Calculated properties

trigonal GaAlN2 (P3m1) by DFT-PBEsol => relative energy vs. the P-4m2 polymorph -7.79 meV/atom
rhombohedral MgCdS2 (R3m) by DFT (LDA) => relative energy vs. the P-4m2 polymorph 1.95 meV/atom
chalcopyrite GaAlP2 by DFT-PBEsol => relative energy vs. the P-4m2 polymorph -0.92 meV/atom
tetragonal InAlSb2 (I-42d) by PBEsol+D3 (remark: doubtful: it includes the strain energy of another functional's geometry) => relative energy vs. the P-4m2 polymorph -10.27 meV/atom
chalcopyrite silver aluminum selenide (I-42d) by PBEsol+D3(BJ) => relative energy vs. the P-4m2 polymorph -33.17 meV/atom